Computed values

r²SCAN run on hexagonal La2O3 in P-3m1, Ge on La's site next to Zr on La's site, charge +2 (remark: such values missed their lab check, which had only other elements) finished: La 3d binding-energy shift from the defect-free crystal in the initial-state approximation (average of 2 atoms 3.2 Å from the defect center) = 0.49 eV